Simulation summary

| formula | space group | system | theory | remark | specific surface energy [J/m^2] |
|---|---|---|---|---|---|
| Ta2ZrC3 | #71 | (001) surface plane, 9.6 Å film | AM05 | doubtful: it includes the strain energy of another functional's geometry | 4.0 |
| Al3GaSb4 | #160 | (11-20) surface plane, 11.0 Å film | PET-OMat-S (machine-learned potential) | - | 0.5 |